Computed values

transition-state theory on HSE06-D3(BJ)//r2SCAN+rVV10 with a CCSD(T) cluster correction gives the etch step (*Si)3Si(NH2) + HCl(g) → (*Si)2SiCl(NH2) + *SiH (HCl breaking the Si-Si back bond) on Si(111) surface with each topmost Si atom bonded to one H atom (in-plane cell area of 1.15 nm²) (remark: r2SCAN+rVV10 missed its lab check on barriers; a lower path may exist) a log10 of the forward rate per vacant site (s⁻¹) from the gas at a reactant partial pressure of 1 Torr and 25 °C of -24.5, a log10 of the forward rate per vacant site (s⁻¹) from the gas at a reactant partial pressure of 1 Torr and 250 °C of -12.9, a log10 of the forward rate per vacant site (s⁻¹) from the gas at a reactant partial pressure of 1 Torr and 600 °C of -6.7, a log₁₀ of the surface reaction rate constant k (s⁻¹) from the adsorbed state at 25 °C of -17.6 and a log₁₀ of the surface reaction rate constant k (s⁻¹) from the adsorbed state at 250 °C of -4.7. transition-state theory on ωB97M-V//r2SCAN+rVV10 predicts that the reaction O-SiMe3* + H2O2 → O-SiMe2(OMe)* + H2O (oxidant's insertion; following O-H* + SiMe3(NMe2) → O-SiMe3* + HNMe2; the grafted Si is bonded to one O of the surface) on α-cristobalite SiO2(101) with 4.9 single silanols per nm² (1.63 nm² cell) (remark: not checked against measurements) has a log10 of the rate in s⁻¹ per unoccupied site for gas-phase reactant at 1 Torr crossing the barrier at 100 °C of -19.2, a log10 of the rate in s⁻¹ per unoccupied site for gas-phase reactant at 1 Torr crossing the barrier at 200 °C of -15.1, a log10 of the rate in s⁻¹ per unoccupied site for gas-phase reactant at 1 Torr crossing the barrier at 300 °C of -12.4, a log10 of the rate in s⁻¹ per unoccupied site for gas-phase reactant at 1 Torr crossing the barrier at 400 °C of -10.5, a log10 k (s⁻¹) for barrier crossing from the adsorbed state, 100 °C of -15.8 and a log10 k (s⁻¹) for barrier crossing from the adsorbed state, 200 °C of -10.1. transition-state theory on r2SCAN+rVV10 gives the reaction Si3H8(g) → SiH(SiH3)2* + H* (dissociative adsorption) at neighbouring atoms of two dimers in one row (bare Ge and bare Ge) on clean Ge(001)-2×1 (2.56 nm² cell) (remark: this method missed its lab check on barriers) a log10 of the rate in s⁻¹ per unoccupied site for gas-phase reactant at 1 Torr crossing the barrier at 300 °C of 1.8, a log10 of the rate in s⁻¹ per unoccupied site for gas-phase reactant at 1 Torr crossing the barrier at 400 °C of 1.5, a log10 of the rate in s⁻¹ per unoccupied site for gas-phase reactant at 1 Torr crossing the barrier at 500 °C of 1.4, a log10 k (s⁻¹) for barrier crossing from the adsorbed state, 300 °C of 7.9, a log10 k (s⁻¹) for barrier crossing from the adsorbed state, 400 °C of 8.5 and a log10 k (s⁻¹) for barrier crossing from the adsorbed state, 500 °C of 9.0. transition-state theory on rev-vdW-DF2//r2SCAN+rVV10 predicts that the etch step (*Ge)Si(OH)3 + H2O(g) → *GeH + Si(OH)4(g) (H2O breaking the last Si-Ge back bond; once the site has reacted with 2 H2O) on Si$_{0.5}$Ge$_{0.5}$(100)(2×1) with two H per dimer (one on each atom) (scission of the 2.39 Å bond at the Si with starting bonds Si-O 1.63, 1.64, 1.64 Å and Si-Ge 2.39 Å, in-plane cell area 1.22 nm²) (remark: r2SCAN+rVV10 missed its lab check on barriers; one random arrangement of the alloy) has a log10 of the forward rate per vacant site (s⁻¹) from the gas at a reactant partial pressure of 1 Torr and 25 °C of -11.1, a log10 of the forward rate per vacant site (s⁻¹) from the gas at a reactant partial pressure of 1 Torr and 250 °C of -5.7, a log10 of the forward rate per vacant site (s⁻¹) from the gas at a reactant partial pressure of 1 Torr and 600 °C of -2.7, a log₁₀ of the surface reaction rate constant k (s⁻¹) from the adsorbed state at 25 °C of -7.0, a log₁₀ of the surface reaction rate constant k (s⁻¹) from the adsorbed state at 250 °C of 0.9 and a log₁₀ of the surface reaction rate constant k (s⁻¹) from the adsorbed state at 600 °C of 5.1. transition-state theory on RPBE//r2SCAN+rVV10 predicts that the reaction SiCl2(g) + H* → SiHCl2* (insertion in a surface bond) at a surface Si atom on H-covered 4H-SiC(0001) (0.98 nm² cell) (remark: not checked against measurements) has a log10 of the rate in s⁻¹ per unoccupied site for gas-phase reactant at 1 Torr crossing the barrier at 1100 °C of -3.0, a log10 of the rate in s⁻¹ per unoccupied site for gas-phase reactant at 1 Torr crossing the barrier at 1350 °C of -2.2 and a log10 of the rate in s⁻¹ per unoccupied site for gas-phase reactant at 1 Torr crossing the barrier at 1600 °C of -1.6. transition-state theory on RPBE//r2SCAN+rVV10 predicts that the reaction Hf-N-H* + AlMe3 → Hf-N-AlMe2* + CH4 (next cycle's ligand exchange; following N-H* + HfCl4 → N-HfCl3* + HCl and then N-HfCl3* + NH3 → N-HfCl2(NH2)* + HCl and then N-HfCl2(NH2)* + NH3 → N-HfCl(NH2)2* + HCl and then N-HfCl(NH2)2* + NH3 → N-Hf(NH2)3* + HCl; the grafted Hf is bonded to one N and two NH2 of the surface) on β-Si$_3$N$_4$(0001) surface with 6.0 NH$_2$/nm² and 6.0 NH/nm² (surface supercell of 1.50 nm²) (remark: r2SCAN+rVV10 missed its lab check on barriers) has a log10 of the rate in s⁻¹ per unoccupied site for gas-phase reactant at 1 Torr crossing the barrier at 400 °C of -4.4, a log10 k (s⁻¹) for barrier crossing from the adsorbed state, 100 °C of -3.2, a log10 k (s⁻¹) for barrier crossing from the adsorbed state, 200 °C of 0.1, a log10 k (s⁻¹) for barrier crossing from the adsorbed state, 300 °C of 2.2 and a log10 k (s⁻¹) for barrier crossing from the adsorbed state, 400 °C of 3.7. transition-state theory on RPBE//r2SCAN+rVV10 predicts that the reaction SiH4(g) → SiH3* + H* (dissociative adsorption) at the two atoms of one dimer (bare As and bare As) on clean GaAs(001)-β2(2×4) (dimer in the top layer, surface cell of 2.55 nm²) (remark: r2SCAN+rVV10 missed its lab check on barriers; a lower path may exist) has a log10 of the rate in s⁻¹ per unoccupied site for gas-phase reactant at 1 Torr crossing the barrier at 400 °C of -11.7, a log10 of the rate in s⁻¹ per unoccupied site for gas-phase reactant at 1 Torr crossing the barrier at 550 °C of -8.9 and a log10 of the rate in s⁻¹ per unoccupied site for gas-phase reactant at 1 Torr crossing the barrier at 700 °C of -6.9.